ωB97M-V//r2SCAN+rVV10 run on atomic O adsorbed on α-quartz SiO2(0001) with 9.7 F per nm², surface coverage 0.70 /nm² (remark: not checked against measurements; a bond of the surface opens) finished: binding energy to the surface (negative if bound) = -0.91 eV, adsorption energy referenced to half a gas-phase O2 molecule = 1.77 eV